Calculated properties

[HSE06 hybrid DFT] Hf2PbC [P63/mmc], (11-20) surface, 8.3 Å film: DOS near E_F (about ±0.2 eV) = 0.352 states/eV per atom